{"formula": "TiSi₃C₄", "sg": "P4̄m2, no. 115", "case": "at 4 GPa", "xc": "HSE06", "calculated bandgap energy [eV]": 1.89}